{"formula": "zinc-blende TiC", "case": "neutral Tiᵢ center, 54-atom supercell", "xc": "PBEsol", "remark": "doubtful: the moment doesn't fit the electron count, so bands are partly filled on this k-mesh", "calculated gap between filled and empty levels [eV]": 0.000}
{"formula": "Al₄B₂₄CN₂₇", "sg": "P1, no. 1", "xc": "HSE06", "calculated gap between filled and empty levels [eV]": 2.507, "largest spin moment on one atom [μB]": 0.260}
{"formula": "Pt4Se7Te", "case": "S substituting for Se (site 4 of 7) in a sheet, 1 in 14", "xc": "PBEsol", "calculated gap between filled and empty levels [eV]": 0.142}
{"formula": "GaIn₂SbAs₂", "sg": "P3m1, no. 156", "case": "neutral In_As center (site 3 of 4), 48-atom supercell", "xc": "HSE06", "remark": "doubtful: the moment doesn't fit the electron count, so bands are partly filled on this k-mesh", "calculated gap between filled and empty levels [eV]": 0.000, "net spin moment of the cell [μB]": 1.5, "largest spin moment on one atom [μB]": 0.128}
{"formula": "MgCd2ZnTe4", "sg": "I-4", "case": "Bi substituting for Te, 6.25% Bi", "xc": "HSE06", "calculated gap between filled and empty levels [eV]": 0.182}
{"formula": "GeIn₃SbSe₇", "sg": "P3m1, no. 156", "case": "neutral V_Se center (site 4 of 7), 36-atom supercell", "xc": "PBEsol", "calculated gap between filled and empty levels [eV]": 0.000}
{"formula": "ordered Ga₀.₅Al₀.₅Sb", "sg": "Pmc2₁, no. 26", "case": "Ge_Al center, on 1 of 8 sublattice sites", "xc": "PBEsol", "calculated gap between filled and empty levels [eV]": 0.000}
{"formula": "Ga8Se5S3", "sg": "P3m1", "case": "Si substituting for Ga (site 5 of 8), 12.5% Si", "xc": "PBE+D4", "calculated gap between filled and empty levels [eV]": 0.000}